Simulation summary

formula  symmetry  system  theory  remark  kinetic energy distribution (KED) fraction for one phosphorus atom 2.56 Å from the defect's magnesium
zinc-blende InP  F-43m  Mg on In's site next to P on In's site, charge -1, C1 symmetry, local vibrational mode: the 6th highest of 14 found about its light atoms, mostly of atoms other than the defect's P and Mg, in a phonon gap  r2SCAN  further local modes may be missing  0.03